crystal; system; functional; Wiberg bond index of the Ga–As bond to the leaving group; intrinsic atomic orbital (IAO) charge on the Ga center [e]; charge of the departing As atom in the intrinsic atomic orbital basis [e]; Wiberg bond index of the newly formed Ga–Cl bond
initial intermediate in aqueous-phase Ga–As bond breaking by HCl in the Ga(OH)2(H2O)–AsH2 cluster model of GaAs; "3 further explicit waters, etchant at 1 mol/L, its parts already together, a path on which the metal first binds the new group; at this point: with the bond whole and a new group other than water on the metal"; ωB97M-V/SMD//B3LYP-D4; 0.97; 0.91; -0.11; 0.79